## B2GaAl2N5 [I-4m2, tetragonal]
PET-OMat-S+D3(BJ) (machine-learned potential) results
lowest optical phonon at the zone centre (negative if imaginary): 156.8 cm⁻¹

## Pt3SSe3Te2 [Cm, monoclinic], (001) biaxial strain, ε_∥ = +2%, ε_⊥ = 0
rev-vdW-DF2 results
density of states within about 0.2 eV of the Fermi level: 0.314 states/eV per atom
energy relative to the unstrained cell: 11.35 meV/atom
mean in-plane stress, positive in tension: 3.835 GPa

## Sc2SbO2 [I4/mmm, tetragonal]
BEEF-vdW results
formation energy: -2.59 eV/atom

## Y2AlSi [Amm2, orthorhombic]
HSE06 results
remark: doubtful: it includes the strain energy of another functional's geometry
formation energy: -0.78 eV/atom

## Pd3Tl2SeS [R3m, rhombohedral]
r2SCAN results
bulk modulus: 58 GPa

## Sc4PdCu2Ga [R-3m, rhombohedral], ε_biax = +1% in the (11-20) plane
r2SCAN results
volume: 17.9 Å³/atom

## FePd3 [Pmmn, orthorhombic], ↑↑↓↓ spin order
WC results
net magnetic moment: 0.00 μB/atom
expt.: FePd3 (Cu3Au type (L1_2), Pm-3m): saturation moment per atom 0.975 μB

## SnSbSe [Pnna, orthorhombic]
B1WC results
calculated smallest direct gap: 1.787 eV